Computed values

Q: What does DFT-LDA give for Ge2Si (Imm2) (remark: without LO-TO splitting)?
A: The highest zone-center phonon frequency is 411 cm-1.

Task: estimate the GFN1-xTB (tight binding) result for Ge$_3$Si$_2$Sn (Imm2) (-1% uniaxial strain parallel to [001]) (remark: without LO-TO splitting).
Answer: highest zone-center phonon frequency 354 cm-1